Calculated properties

formula & symmetry & functional & remark & heat of formation [eV/atom] \\
\hline
Fe$_{13}$CoIr$_2$ & P4/mmm & r2SCAN+rVV10 & - & -0.12 \\
Sc$_2$Ni$_2$Si & Immm & SOGGA & doubtful: it includes the strain energy of another functional's geometry & -0.75 \\
Sc$_2$AgAuAl$_2$ & P3 & DFT-r2SCAN & - & -0.62 \\
Co$_3$Ru$_3$Ge$_2$Si & P$\bar{6}$2m & PET-OMat-S (machine-learned potential) & - & -0.12 \\
ScAsS$_4$ & P$\bar{1}$ & vdW-DF2 & - & -0.87 \\
Sr$_2$CN$_2$F$_2$ & P$\bar{3}$m1 & GAM & doubtful: it includes the strain energy of another functional's geometry & -2.11 \\
Nb$_4$Pd$_4$Si$_3$Ge & Pm & DFT-r2SCAN & - & -0.67 \\
Ta$_2$Pt$_2$SiGe & Pmn2$_1$ & DFT-PBEsol & - & -0.62 \\
Zr$_4$In$_2$N & I4$_1$/amd & DFT-PBEsol & - & -0.82 \\
Ca2Hf3O8 & C2/m & DFT-r2SCAN & - & -3.73 \\
CuAg3V4O12 & Immm & DFT-r2SCAN & - & -1.76 \\
Cs$_2$AgAuBr$_2$Cl$_4$ & Fmmm & DFT-r2SCAN & - & -1.28 \\
Cu2ZrSTe2 & C2/m & MACE-MPA-0 (machine-learned potential) & - & -0.66 \\
CsMnF4 & P4/n & DFT-HSE06 & - & -2.88 \\
Sc$_3$InS$_6$ & R3 & DFT (LDA) & doubtful: it includes the strain energy of another functional's geometry & -1.74 \\
BaO$_3$ & Aea2 & DFT (LDA) & doubtful: it includes the strain energy of another functional's geometry & -1.64 \\